crystal & symmetry & functional & remark & density of states within about 0.2 eV of the Fermi level [states/eV per atom] & spin polarisation near the Fermi level [%] \\
\hline
RuAc$_2$NaSe$_6$ & Fm-3m & r2SCAN & not the ground state; doubtful & 0.584 & -52.78 \\